1. GaAg3Sc4 in P4/mmm: r2SCAN heat of formation -0.4 eV atom⁻¹